Calculated properties

We ran LAK on r2SCAN geometries on a Zn atom (bonded to 4 O at 1.94 to 2.12 Å) in amorphous indium gallium zinc oxide with an atomic ratio of In:Ga:Zn = 5:1:6 (defect-free, quenched sample 6) (remark: such values missed their lab check; a learned potential made the glass) and found that its ⁶⁷Zn quadrupole coupling C_Q (eQV_zz/h) is 19.4 MHz.
We ran DFT-PBEsol on an isolated [110] wire in vacuum, 0.87 nm in diameter, of Ni (Fm-3m, no. 225) (14 atoms per repeat) and found that its average bond length change upon relaxation from the ideal cut is -1.4 % and its maximum wire width measured from nucleus to nucleus is 7.1 Å.
We ran harmonic transition-state theory on optB88-vdW//rev-vdW-DF2 on the reaction Mo(CH2CHCH2)Cp(CO)2* → MoCp(CO)2* + CH2CHCH2* on Mo(110) precovered with 9.1 NH per nm² (1.75 nm² cell) (remark: the same calculation in rev-vdW-DF2 missed its lab check on clean surfaces' barriers; the layer has a lower arrangement that the search missed; the layer rearranges into a higher form than its reference, and a lower one may exist; the barrier may be far too high, as the top wasn't joined to the reactant; no saddle, as the path falls straight to the products; may be too fast, as any rise to the separated fragments isn't counted) and found that its log₁₀ of the forward rate constant kf (s⁻¹) at 200 °C is 9.3, its log₁₀ of the forward rate constant kf (s⁻¹) at 300 °C is 10.0, its log₁₀ of the forward rate constant kf (s⁻¹) at 400 °C is 10.4 and its log10 of the reactive sticking coefficient at 300 °C, neglecting site blocking by the layer is 0.0.
When Cl_O in zeta-Nb2O5 (on the 8f site with 2 Nb neighbours at a mean 1.94 Å) is calculated with DFT-HSE06 (remark: the host's gap is unsure; this method missed its lab check), the transition level ε(+/0) measured down from the CBM is 0.49 eV.
When the silicon recoil atom in SiO2 (α-quartz structure, bonded to 4 O, 180-atom cell at 0 K, kicked about 3° off [10-10], 50° from pointing at a bonded neighbour, on a line that passes 1.0 Å from the O atom 4.0 Å ahead) is calculated with r2SCAN molecular dynamics, the largest single-atom E_kin excluding the struck atom, following a recoil of 11.9 eV is 1.3 eV, the largest single-atom E_kin excluding the struck atom, following a recoil of 14.3 eV is 2.8 eV, the largest single-atom E_kin excluding the struck atom, following a recoil of 17.2 eV is 2.1 eV, the largest single-atom E_kin excluding the struck atom, following a recoil of 20.6 eV is 2.5 eV, the largest single-atom E_kin excluding the struck atom, following a recoil of 24.8 eV is 2.8 eV and the largest single-atom E_kin excluding the struck atom, following a recoil of 29.7 eV is 2.2 eV.
We ran PBE0-D3(BJ)/SMD//B3LYP-D4 on H2PO4⁻-mediated Si–N bond breaking in the Si(NH2)2(OH)-N(SiH3)2 cluster model of silicon nitride in water (3 further explicit waters, etchant at 1 mol/L, associative path) (remark: this method missed its lab check) and found that its relative Gibbs energy of the pre-reactive complex (25 °C, separated reactants as zero) is -6.5 kJ/mol, its first transition-state free energy referenced to the reactants at infinite separation (silicon–oxygen bond formation, 25 °C) is 30.4 kJ/mol, its relative free energy ΔG of the adduct IM1 at 25 °C (separated reactants taken as zero) is 24.6 kJ/mol, its G(TS2) − G(separated reactants) for H transfer at 25 °C is 24.6 kJ/mol, its Gibbs free energy change from the separated reactants to the second intermediate, an adduct, at 25 °C is -19.1 kJ/mol and its TS3 free energy referenced to the free reactants (H transfer, 25 °C) is 3.5 kJ/mol.
When an O atom (of a hydroxyl; neighbours Zn at 1.94 Å (which has 4 O), Zn at 2.05 Å (4 O), Zn at 2.07 Å (4 O); H at 1.003 Å; 1.0 Å from the defect) at interstitial H (charge +1; as a hydroxyl; nearest metals Zn at 2.4 Å, Zn at 2.4 Å, Zn at 2.6 Å, Zn at 2.8 Å and Zn at 2.8 Å) in amorphous Ga-Zn-O with Ga:Zn = 1:5 (1 eV broadening, energy scale calibrated to ZnO's measured peak) is calculated with r2SCAN with half a core hole (remark: such values missed their lab check; a learned potential made the glass; includes a lasting rearrangement of the glass), the photon energy at which the O K-edge absorption cross section first reaches 0.25 Mb is 533.87 eV, the E_centroid (O K-edge XAS, 528–548 eV) is 540.25 eV and the energy of the absorption maximum in the single-peaked O K-edge spectrum is 540.8 eV.
When the reaction Si-O + HBr → Si-Br + H-O of one molecule with one Si-O bond in amorphous HfSiO4 network (at one 1.6 Å bond picked as typical, with the attacked Si bonded to 4 O, and the leaving O to 2 Si at an angle of 131° to the bond) is calculated with r2SCAN on r2SCAN+rVV10 geometries (remark: the same calculation in r2SCAN+rVV10 missed its lab check on reaction energies; a learned potential made the glass; the search is unsure in glasses with a metal; the molecule splits at another bond first; the attacked bond doesn't fully break), the product-state energy with the free molecule plus empty glass as the zero of energy (negative = more stable) is 1.96 eV.
When N substituting for O near the a-Al2O3/a-InGa3Zn2O8 interface (2.5 Å into the amorphous InGa3Zn2O8 from interface 1) is calculated with TASK (remark: one site in one model; includes a wider rearrangement of the stack; an unsure charge correction; the same calculation in HSE06 missed its lab check), the thermodynamic transition level ε(+5/-1) relative to the valence band maximum of amorphous InGa3Zn2O8 is 1.25 eV.
When the band of the Ir-H stretch of IrH bonded to 9 Ir (one mode per cell) at the reacting site after the step Pt(MeCp)Me3 → C9H15Pt* + H* (Pt(MeCp)Me3 dissociates at a C-H bond of the ring's methyl) on clean Ir(111) surface (1.0 nm² cell) is calculated with r2SCAN+rVV10 (remark: not checked against measurements; the product may have lower forms), the per-cell infrared absorption intensity for light polarized normal to the surface is 0.7 km/mol.
We ran r2SCAN ΔSCF on r2SCAN+rVV10 geometries on an Al atom (bonded to 3 C, and to N of the surface) of intact adsorbed AlMe3 on AlN(10-10), with one NH2 on each top Al and one H on each top N (coverage 1.08 per nm²) (remark: its lab check passed, but had no case like this) and found that its Al 2p3/2 core-level shift with respect to the substrate line is -1.19 eV, its Al 2p3/2 core-level shift excluding final-state screening, relative to the same line of the substrate is -1.67 eV and its Al 2p3/2 final-state shift vs. the substrate line is 0.48 eV.
When a shorted capacitor of wurtzite AlN (0001) on Pt(111) and under Ti-ended TiN(111) (8 cation planes thick, fcc Pt and rock-salt TiN strained to fit the film, abrupt single-domain model, polarized toward the top interface) is calculated with TASK on r2SCAN+rVV10 geometries (remark: not checked against measurements; an electrode reconstructed), the internal electric field along the film normal (positive along the polarization) is -5.6 MV/cm.